[r²SCAN+rVV10] Pb₂InS₂Cl (No. 156): crystal density = 6.22 g cm⁻³, formation energy ΔE_cp relative to the most competing phases = 79 meV per atom, cohesive energy = 3.47 eV atom⁻¹